First-principles data

Formula  Case  Method  Remark  Oxygen-17 quadrupolar coupling C_Q [MHz]  EFG tensor asymmetry
amorphous-phase InGaZnO₄  O atom (bonded to 1 In, 1 Ga and 2 Zn; 3.61 Å from the defect) at an O vacancy (charge 0; the missing O was bonded to 1 In and 3 Zn; nearest metals In at 1.6 Å, Zn at 1.8 Å, Zn at 2.2 Å, Zn at 2.6 Å and In at 3.2 Å)  r2SCAN meta-GGA  such values missed their lab check; a learned potential made the glass  -3.00  0.20